Within LAK, CdSb2PbO6 [R3] (remark: doubtful: it includes the strain energy of another functional's geometry) is found to have a formation energy of -1.34 eV per atom.

Within r2SCAN, the Ba-Sr-Al compound BaSrAl₄ [Imm2, orthorhombic] is found to have a formation energy of -0.29 eV per atom.

C₃MoNTi₃ [R3m, rhombohedral] was studied in rMS-RPBEl (remark: doubtful: it includes the strain energy of another functional's geometry), where its formation energy equals -0.87 eV per atom.

Within PBEsol, the calcium mercury fluoride Ca₃HgF₈ [Pm-3m, cubic] is found to have a formation energy of -3.33 eV per atom.

AlAs₂Ga₃N₂ [P3m1, trigonal] was studied in PET-MAD-S 1.6 (machine-learned potential), where its formation energy equals -0.24 eV per atom.

Within r2SCAN+SOC, GeIn₂S [I-42d, tetragonal] is found to have a formation energy of -0.36 eV per atom.

the Ru-Ni compound Ru₂Ni [P-3m1, trigonal] was studied in LDA (remark: doubtful: it includes the strain energy of another functional's geometry), where its formation energy equals 0.18 eV per atom.

Within LDA, the molybdenum tantalum oxide MoTaO₄ [P-42₁m, tetragonal] (remark: doubtful: it includes the strain energy of another functional's geometry) is found to have a formation energy of -2.66 eV per atom.

Hg6S3Se2Te [P3m1] was studied in PBEsol, where its formation energy equals -0.17 eV per atom.

Within r2SCAN, the Sr-Pt-Pd-Zn compound SrPtPdZn [R3m, rhombohedral] is found to have a formation energy of -0.69 eV per atom.

the Ti-Pt compound TiPt₄ [I4/m, tetragonal] was studied in HSE06, where its formation energy equals -0.71 eV per atom.

trigonal CTi₂ [R-3m, rhombohedral] was studied in PBEsol, where its formation energy equals -0.71 eV per atom.

the La-Y-Cu-Zn compound LaYCuZn [P4mm, tetragonal] was studied in PBEsol, where its formation energy equals -0.23 eV per atom.

the scandium niobium oxide ScNbO₄ [P2₁/c, monoclinic] was studied in WC (remark: doubtful: it includes the strain energy of another functional's geometry), where its formation energy equals -3.14 eV per atom.

ZrAuAg2 [I4/mmm] was studied in rSCAN, where its formation energy equals -0.16 eV per atom.

Within HSE06, AgInO₈Se₂ [C2/m, monoclinic] (remark: doubtful: it includes the strain energy of another functional's geometry) is found to have a formation energy of -0.83 eV per atom.

Within r2SCAN, Au₂SSnTe₃Zn [Cm, monoclinic] is found to have a formation energy of -0.20 eV per atom.

Within r2SCAN, the Hf-Ta-Mo compound HfTaMo₄ [Cmmm, orthorhombic] is found to have a formation energy of -0.14 eV per atom.

chalcopyrite InLiS₂ [I-42d, tetragonal] was studied in PET-OMAD-S (machine-learned potential), where its formation energy equals -0.95 eV per atom.

Within MACE-MPA-0 (machine-learned potential), the Ru-Li-Zn compound RuLiZn₂ [P4/mmm, tetragonal] is found to have a formation energy of -0.20 eV per atom.

Within rMS-RPBEl, the zirconium zinc phosphide Zr₆ZnP₂ [P-62m, hexagonal] (remark: doubtful: it includes the strain energy of another functional's geometry) is found to have a formation energy of -0.77 eV per atom.

the lanthanum molybdenum tin carbide LaMo₂Sn₂C [P4/mmm, tetragonal] was studied in HSE06, where its formation energy equals -0.21 eV per atom.

Within LDA, SSeSnZn [R-3m, rhombohedral] (remark: doubtful: it includes the strain energy of another functional's geometry) is found to have a formation energy of -0.42 eV per atom.

Within LDA, the Mo-Co-Pt compound MoCoPt₂ [Cmcm, orthorhombic] (remark: doubtful: it includes the strain energy of another functional's geometry) is found to have a formation energy of -0.19 eV per atom.

Within LDA, the Mg-Sc-Pt-Rh compound MgScPtRh [F-43m, cubic] is found to have a formation energy of -0.96 eV per atom.

Cu₂MgS₄Si [I-42m, tetragonal] was studied in PBEsol, where its formation energy equals -0.75 eV per atom.

the Au-In compound AuIn₃ [Pmm2, orthorhombic] was studied in HSE06 (remark: doubtful: it includes the strain energy of another functional's geometry), where its formation energy equals -0.02 eV per atom.

ullmannite-type IrSbSe [P213] was studied in PBEsol, where its formation energy equals -0.48 eV per atom.

Within HSE06, Hg3SSe2 [Cc] is found to have a formation energy of -0.29 eV per atom.

Al₂As₃CdGeSb [Cm, monoclinic] was studied in LDA, where its formation energy equals -0.21 eV per atom.

Within r2SCAN, Ge₂SrTe₃ [P-3m1, trigonal] is found to have a formation energy of -0.60 eV per atom.

Within HSE06, In₂NiPdTi₂Zn₂ [P-4m2, tetragonal] is found to have a formation energy of -0.32 eV per atom.